First-principles data

formula & symmetry & system & theory & remark & result \\
\hline
InGa4AlP6 & Cm & +1.5% biaxial strain in the (100) plane & PET-OMAD-S (machine-learned potential) & - & E_strained − E_unstrained 4.400 meV atom⁻¹; average in-plane stress (tensile positive) 2.204 GPa \\
α-aluminium trifluoride & R3̄c & +3% (0001) biaxial strain & PBEsol & - & E_strained − E_unstrained 3.302 meV atom⁻¹ \\
ordered W₀.₅Mo₀.₅S₂ & - & two-dimensional crystal, under an in-plane biaxial strain of +1% & GFN1-xTB (tight binding) & - & E_strained − E_unstrained 2.289 meV atom⁻¹; mean in-plane 2D stress (positive = tensile) 1.182 N/m \\
Zr5AgSb3 & P63/mcm & -1.6% uniaxial strain along [11-20] & PET-OMat-S (machine-learned potential) & - & E_strained − E_unstrained 2.848 meV atom⁻¹; tension-positive uniaxial stress -2.725 GPa \\
La2ScIn9 & P-3m1 & +2% biaxial strain in the (0001) plane & SevenNet-l3i5 (machine-learned potential) & - & E_strained − E_unstrained 4.015 meV atom⁻¹; average in-plane stress (tensile positive) 1.205 GPa \\
alpha-quartz silicon(IV) oxide & - & [11̄00] axis strained uniaxially by +3% & non-SCC DFTB (tight binding) & - & E_strained − E_unstrained 2.210 meV atom⁻¹; tension-positive uniaxial stress 2.002 GPa \\
MnP-type NiSi & Pnma & -3% biaxial strain in the (010) plane, other dimensions held & MACE-MPA-0 (machine-learned potential) & - & E_strained − E_unstrained 28.39 meV atom⁻¹; average in-plane stress (tensile positive) -13.47 GPa \\
α-trilithium nitride & - & +2% biaxial strain in (0001), no Poisson relaxation & PBE & - & E_strained − E_unstrained 3.989 meV atom⁻¹; average in-plane stress (tensile positive) 2.756 GPa \\
Sn₂GeTe₃ & P3̄m1 & -2% (112̄0) biaxial strain & PBE & doubtful & E_strained − E_unstrained 7.113 meV atom⁻¹ \\
AlGa₅P₆ & Cm & +1% (100) biaxial strain & GFN1-xTB (tight binding) & - & E_strained − E_unstrained 2.048 meV atom⁻¹; average in-plane stress (tensile positive) 1.452 GPa \\
Hf₃NbO₈ & P4̄m2 & +1% (001) biaxial strain & PBE & doubtful & E_strained − E_unstrained 3.900 meV atom⁻¹ \\
CoNi₇SiGe₇ & Cm & +1.5% (100) biaxial strain & PBEsol & - & E_strained − E_unstrained 2.985 meV atom⁻¹; average in-plane stress (tensile positive) 2.626 GPa \\